Simulation summary

| formula | symmetry | system | theory | electron affinity [eV] |
|---|---|---|---|---|
| (010)-oriented Cd₃SSeTe surface | Cc | thickness t = 7.5 Å | EV93 | 3.50 |